Calculated properties

Task: estimate the HSE06 on r2SCAN geometries result for an In atom (bonded to 5 O; 3.79 Å from the defect) at an O vacancy (charge +2; the missing O was bonded to 2 In and 1 Ga; nearest metals Ga at 1.7 Å, In at 2.5 Å, In at 2.7 Å, Zn at 3.1 Å and In at 3.4 Å) in low-density a-InGaZnO4 (ρ = 4.75 g/cm³) (remark: such values missed their lab check, which had only other elements; a learned potential made the glass).
Answer: quadrupole coupling C_Q of ¹¹⁵In 209 MHz